DFT results

| crystal | space group | theory | interband imaginary permittivity ε″ at 3 eV | interband imaginary permittivity ε″ at 5 eV |
|---|---|---|---|---|
| InNi<sub>2</sub>Sc | Pmma | DFT-r2SCAN | 13 | 6.6 |